## InGaZnO₄ in the amorphous state, O atom (bonded to 2 In and 1 Ga; 3.54 Å from the defect) at an O vacancy (charge 0; the missing O was bonded to 3 In and 1 Zn; nearest metals In at 1.7 Å, Zn at 1.7 Å, In at 2.3 Å, In at 2.6 Å and Ga at 3.6 Å)
r2SCAN results
remark: such values missed their lab check; a learned potential made the glass
¹⁷O quadrupole coupling constant (C_Q): 6.05 MHz
EFG asymmetry parameter η: 0.31

## HfAu (P4/nmm), r2SCAN structure
HSE06 + Boltzmann transport with a constant mean free path results
remark: not checked against measurements
three-axis-averaged transverse orbital Δρ/ρ(0) at Bℓ = 100 T nm (ℓ the mean free path): 0.40 %
three-axis-averaged transverse orbital Δρ/ρ(0) at Bℓ = 1000 T nm (ℓ the mean free path): 16 %
longitudinal orbital MR ratio [ρ(B) − ρ(0)]/ρ(0) at Bℓ = 100 T nm, three-axis mean: 0.23 %
longitudinal orbital MR ratio [ρ(B) − ρ(0)]/ρ(0) at Bℓ = 1000 T nm, three-axis mean: 5.8 %

## clean α-Al₂O₃(0001) surface, ordered monolayer of the carboxylic acid C13H10O2 (R-COOH → RCOO* + H*, R = biphenyl-4-yl, H* on a surface anion)
rev-vdW-DF2 results
remark: this kind of calculation missed its lab check
energetically most favorable coverage on a per-molecule basis (out of 2.56, 3.41 and 5.11): 3.41 molecules/nm²

## SiCl adlayer on the Ir(111) surface, A = 1.03 nm²
r²SCAN+rVV10//rev-vdW-DF2 results
remark: at best metastable in rev-vdW-DF2
mean energy of formation per adspecies at a surface density of 10.7 nm⁻², relative to SiH₄(g), HCl(g) and H₂(g): -2.37 eV

## clean (110) surface of molybdenum, surface Mo atom (bonded to 10 Mo, and to C and Al of the adsorbate; 0.2 Å above the adsorbate-free surface's top heavy atom) beside the adsorbed product of the step AlMe3 → AlMe2* + Me*, surface coverage 0.89 nm⁻²
RPBE ΔSCF on r²SCAN+rVV10 geometries results
remark: its lab check passed, but had no case like this; the product may have lower forms
binding energy Eb of the molybdenum 3d5/2 level with respect to the Fermi energy after calibration to one experimental line: 227.90 eV
Mo 3d5/2 binding energy shift relative to the substrate peak: 0.01 eV

## gaseous CuH(acac), name: (acetylacetonato)hydridocopper
ωB97X-D3(BJ) results
net Hirshfeld charge on the Cu atom: 0.52 e
Hirshfeld (stockholder) charge of the terminal H directly attached to the central Cu: -0.20 e
Hirshfeld charge of the acetylacetonate ligand: -0.32 e
Hirshfeld spin density on Cu: 0.73
Hirshfeld atomic spin population of the lone hydrogen atom on the central copper: 0.13
Hirshfeld spin population on the acetylacetonato ligand: 0.14

## amorphous indium-gallium oxide (3:1 In:Ga), O atom (bonded to 2 In and 1 Ga at 1.80 to 2.12 Å), pristine structure from quench run 3
LAK on r²SCAN geometries results
remark: such values missed their lab check; a learned potential made the glass
¹⁷O quadrupole coupling constant (C_Q): 4.78 MHz

## Zr3Al2 (P42/mnm), r2SCAN structure
r²SCAN + Boltzmann transport with a constant mean free path results
remark: this method missed its lab check; so anisotropic that a polycrystal's value can lie far from the mean
normal Hall coefficient at 295 K (low field along a, negative for n-type conduction): 1.29 ×10⁻¹⁰ m³/C
ordinary Hall coefficient R0 in the low-field limit (T = 295 K, H ∥ c, negative for electrons): 3.93 ×10⁻¹⁰ m³/C
ordinary Hall coefficient R0 in the weak-field limit at 295 K, averaged over directions (negative for electron-like carriers): 2.17 ×10⁻¹⁰ m³/C

## the reaction Al(EtCp)I2* → Al(EtCp)I* + I* on Al/Ir-terminated IrAl(110)
rev-vdW-DF2 results
remark: this method puts whole depositions too far uphill
reaction energy relative to isolated adsorbed species, without coadsorbate interactions: -0.43 eV

## freestanding anatase (I41/amd) TiO₂ (001) slab with 6 cation layers, cell: 2×2, cell area: 57 Å², H₂O uptake: 1 per face per cell
r²SCAN+rVV10 results
remark: the same calculation in HSE06 missed its lab check; sensitive to the arrangement of H; the k-mesh can miss a band edge
IE from the bulk valence band edge (two-face mean): 7.09 eV

## gaseous IrMe(CO)2, name: dicarbonyl(methyl)iridium
r²SCAN-D4//ωB97X-D3(BJ) results
remark: not checked against measurements
vertical ionization potential: 8.74 eV
adiabatic ionization energy (AIE): 8.27 eV
vertical electron affinity: 1.41 eV
adiabatic electron affinity EA_ad: 1.78 eV
vertical photodetachment energy of the anion: 2.07 eV

## polar orthorhombic (Pca21) HfO2 with Lu on 3.12% of the cation sites and Nb on 3.12% of the cation sites, stress-free, one quasi-random Hf30LuNbO64 cell, uniform polarization reversal with the polar and spacer layers swapping roles
PBEsol results
remark: not checked against measurements; another path to the same state is lower
energy barrier for polarization reversal: 85.3 meV per formula unit

## V_Pt in free-standing monolayer 1T-PtSe₂
HSE06 results
remark: such sites, shapes and spins missed their lab check
overall spin moment when the charge is +1: 1 μB
overall spin moment when the charge is 0: 0.0 μB
overall spin moment when the charge is -1: 1 μB
overall spin moment when the charge is -2: 0.0 μB

## O interstitial solute at the Sigma 3 (112) symmetric tilt grain boundary with [11̄0] tilt axis in CsCl-type RuAl, solute coverage of one atom per 0.87 nm²
PBEsol results
remark: not checked against measurements
solute-induced change in the work of separation per solute atom in the Rice-Wang model, lowest-energy site on either fracture surface (negative = embrittling): -2.04 eV

## La in place of Hf paired with a vacancy of O at the head-to-tail 90° domain wall on (011) in polar orthorhombic (Pca21) HfO2, a twin that exchanges b and c, by the operation (a,c,b), charge +1, defect at (0.5, 0, 0.5) and (0.25, -0.25, 0.75) of the non-polar parent's cell, 3-fold O site, one defect per 74 Å² of wall, wall moving with oxygen staying in its cation tetrahedron
HSE06 on r²SCAN+rVV10 geometries results
remark: not checked against measurements; the periodic cell distorts the wall's potential step; the wall slides freely from some places; only estimated from the clean wall's barrier; uncorrected for its images' field, which can attract the wall
overall barrier to wall passage through the defect, lower-barrier direction: 0.907 eV
overall barrier to wall passage through the defect, higher-barrier direction: 1.147 eV

## the gas-phase dissociative ionization e⁻ + RuCl(CO)4 → Ru(CO)4⁺ + Cl + 2 e⁻
B2GP-PLYP-D3(BJ)//ωB97X-D3(BJ) results
remark: not checked against measurements
thermochemical onset at 0 K: 10.39 eV

## Al-terminated Al₃Ta(110) with one Ta atom 4.0 Å below the surface replaced by Zn
RPBE on rescaled rev-vdW-DF2 geometries results
remark: the same calculation in rev-vdW-DF2 missed its lab check on pure metals
Zn-for-Ta substitution energy vs. solid zinc and tantalum: 1.76 eV

## P in place of one Si atom 5.1 Å below the Si-terminated PtSi(011) surface, axes b < a < c
rev-vdW-DF2 results
vertical position of P above the clean surface's outermost atoms: -5.03 Å
P off-centering distance: 0.02 Å
r(P–nearest Pt): 2.43 Å
r(P–nearest Si): 2.93 Å
partial charge on P from Bader analysis: 0.14 e
maximum host-atom displacement: 0.05 Å

## the aqueous cleavage of the Si-N bond of Si(OSiH3)2(OH)-NHSiH3 (a cluster model of silicon oxynitride) by acid hydrolysis with H3O⁺, 3 further explicit waters, etchant at 1 mol/L, associative path
r²SCAN-D4/SMD//B3LYP-D4 results
remark: this method missed its lab check; the change with temperature is unreliable; ωB97M-V's Si-N barriers are far below those from measured etch rates
log10 of the per-bond transition state theory rate in s⁻¹ at 80 °C in 1 M etchant: 3.8
log10 of the per-bond transition state theory rate in s⁻¹ at 160 °C in 1 M etchant: 3.6

## (101̄0) slab in vacuum with 6 cation layers cleaved from bulk wurtzite AlN (space group P6_3mc), cell: 2×1, cell area: 31 Å², H₂O uptake: 4 per face per cell
PBEsol on r²SCAN+rVV10 geometries results
remark: not checked against measurements
energy with respect to bulk wurtzite (P63mc) and gas-phase H₂O at 0 K: -376.4 meV per cation

## amorphous SiO₂ with a surface OH density of 4.1 nm⁻², band of the Si-O stretch of O bonded to two Si (mixed with the O-Si stretch of SiH3 bonded to O; one mode per cell) at the reacting site after the step O-H* + SiH3(NiPr2) → O-SiH3* + HNiPr2, simulation cell of 1.5 nm²
r²SCAN+rVV10 results
remark: not checked against measurements; one small patch, and a learned potential made the glass; the product may have lower forms
IR intensity per cell with the field normal to the surface: 110 km/mol

## HF₂⁻-mediated Mo–O bond breaking with NH₄⁺ participation in the MoO₃ model compound MoO₂(OH)-OMoO₂OH in water, reactants plus 3 explicit H2O, preformed etchant complex conc. 1 M, incoming group attaches to the metal first
LC-ωPBE-D3(BJ)/SMD//B3LYP-D4 results
remark: this method missed its lab check; in ωB97M-V/SMD it lies below a neighboring minimum, so is no barrier from that side; includes the metal's uptake of water; the metal may hold too few waters; forms with a further bridge, which can be much lower, were left out
G_rel of the second TS (Mo–O bond rupture with 2 H transfers, 25 °C, isolated reactants = 0): 10.5 kJ/mol

## C on an interstitial site of the asymmetric 53° grain boundary (12,-10,-2,3)/(-4,-6,10,13) of hcp Ru, site at rank 50 of 123 in descending stability according to a machine-learned interatomic potential, solute atoms per area 0.77 nm⁻²
LAK + Landauer transport results
remark: the same calculation in r2SCAN missed its lab check on pure metals' clean boundaries
RA_doped − RA_clean: 0.019 fΩ m²
specific resistance: 0.814 fΩ m²
mean electron reflection probability for incidence from the (12 -10 -2 3) grain: 52.8 %
mean electron reflection probability for incidence from the (-4 -6 10 13) grain: 59.9 %
areal Landauer conductance: 0.6926 ×10¹⁵ S/m²

## gaseous GeHFCl⁻, singlet, anion of: chlorofluorogermyl radical
ωB97X-D3(BJ) results
net Hirshfeld charge on the Ge atom: -0.06 e
net Hirshfeld charge on the H atom: -0.17 e
net Hirshfeld charge on the F atom: -0.36 e
net Hirshfeld charge on the Cl atom: -0.41 e

## amorphous Ga-Zn oxide (Ga:Zn = 1:1), Ga atom (bonded to 4 O at 1.80 to 1.93 Å), defect-free, quenched sample 2
LAK on r²SCAN geometries results
remark: such values missed their lab check; a learned potential made the glass
⁷¹Ga quadrupolar coupling constant C_Q: 19.0 MHz

## cubic Y2O3 (Ia-3), Ce on Y's site, on the 8a site with 6 O neighbours at a mean 2.28 Å
r2SCAN results
remark: the spin is unsure
number of unpaired electrons (q = +1): 0.0
number of unpaired electrons (q = 0): 1
number of unpaired electrons (q = -1): 2
Ce local moment for q = 0 (PAW sphere): 0.95 μB
Ce local moment for q = -1 (PAW sphere): 1.07 μB

## amorphous In-Zn oxide (In:Zn = 1:3), O atom (neighbours Zn at 1.93 Å (which has 4 O), Zn at 1.96 Å (3 O), Zn at 1.98 Å (4 O), In at 2.18 Å (5 O); 2.78 Å from the defect) at interstitial H (charge 0; as H on metal; nearest metals Zn at 1.6 Å, Zn at 1.7 Å, Zn at 2.8 Å, In at 2.9 Å and Zn at 3.4 Å)
LAK on r²SCAN geometries results
remark: a learned potential made the glass; the structure isn't a minimum in HSE06; this form is never the stable one in HSE06
¹⁷O isotropic hyperfine coupling constant: -22.7 MHz
¹⁷O hyperfine principal value (smallest in magnitude): -6.3 MHz
intermediate-magnitude principal value of the ¹⁷O hyperfine tensor: -6.6 MHz
principal ¹⁷O hyperfine coupling constant of largest magnitude: -55.3 MHz

## amorphous oxide with a metal composition of In:Ga:Zn = 5:1:3, O atom (bonded to 2 In and 2 Zn; 3.51 Å from the defect) at interstitial H (charge -1; as a hydroxyl; nearest metals Zn at 2.4 Å, Zn at 2.4 Å, In at 2.7 Å, In at 2.7 Å and Ga at 2.7 Å)
HSE06 on r²SCAN geometries results
remark: such values missed their lab check; a learned potential made the glass; it may ionize in a larger cell; metals trap two of the electrons, and in HSE06 such forms are almost never as stable as charge +1
¹⁷O quadrupole coupling constant (C_Q): -3.24 MHz

## C (Fd-3m), Cl on C's site, charge +2, spin 1/2, about C3v symmetry, nucleus: C with 4 C at 1.52 to 1.54 Å, 3.67 Å from the atom with the most spin, mean of 3 alike
HSE06 results
A_iso(¹³C): 10.9 MHz
dipolar ¹³C hyperfine coupling constant T (A∥ = a_iso + 2T): 1.34 MHz
local spin population from Voronoi analysis: 0.010 electrons
PAW-sphere s spin population of the atom: 0.002 electrons
atomic p spin population ρp (PAW sphere): 0.005 electrons

## amorphous In-Ga-Zn oxide (In:Ga:Zn = 2:2:1), In atom (bonded to 4 O at 2.05 to 2.20 Å), defect-free, quenched sample 7
HSE06 on r²SCAN geometries results
remark: such values missed their lab check, which had only other elements; a learned potential made the glass
indium-115 quadrupolar coupling C_Q: 317 MHz

## MoBr₃(ads) on Mo₃Si(110) with Si termination
detailed balance with unit sticking on rev-vdW-DF2 results
remark: this method missed its lab check on binding energies
log10 of the thermal desorption rate constant k_des in s⁻¹ at 200 °C: -30.0
log10 of the thermal desorption rate constant k_des in s⁻¹ at 300 °C: -21.6
log10 of the thermal desorption rate constant k_des in s⁻¹ at 400 °C: -15.7

## amorphous oxide with a metal composition of In:Ga:Zn = 2:1:1, O atom (bonded to 1 In, 1 Ga and 1 Zn; 2.72 Å from the defect) at an O vacancy holding one H (charge -1; as H on metal; the missing O was bonded to 1 In and 2 Ga; nearest metals Ga at 1.9 Å, In at 2.0 Å, Ga at 2.7 Å, Zn at 3.1 Å and Zn at 3.3 Å)
HSE06 on r²SCAN geometries results
remark: such values missed their lab check; a learned potential made the glass; it may ionize in a larger cell; metals trap two of the electrons, and in HSE06 such forms are almost never as stable as charge +1
¹⁷O quadrupole coupling constant (C_Q): 5.33 MHz